DFT results

Within GW (G0W0@HSE06), LiZn2GaO4 [I-42m, no. 121] is found to have a computed smallest valence-to-conduction band gap at the same k-point of 4.395 eV.
PbCd3SeTe3 [Pmm2] was studied in HSE06, where its computed smallest valence-to-conduction band gap at the same k-point equals 2.229 eV.